Within rev-vdW-DF2, the transition state for diffusion of P into the Co/Si-terminated CoSi2(110) surface (1.2 P atoms/nm², between its most stable site up to 2.15 Å deep and that 2.15 to 4.3 Å deep) (remark: the saddle leads to a state with a displaced host atom) is found to have a z(P) − z(top atoms of clean surface) of -2.01 Å, a shortest P–Co distance of 2.19 Å, a shortest P–Si distance of 2.32 Å and a Bader charge on P of -0.71 e.